compound & system & method & Wiberg index of the scissile Cd–S bond to the leaving group & partial charge on the central Cd from IAO population analysis [e] & IAO-derived partial atomic charge on the S being displaced [e] & E(HOMO) [eV] & LUMO level (possibly a diffuse orbital) [eV] \\
\hline
Cd(OH)(H2O)2-SH(aq) & before any attack on the bond shown by the dash & ωB97M-V/SMD//B3LYP-D4 & 0.43 & 1.44 & -0.80 & -8.854 & 0.492 \\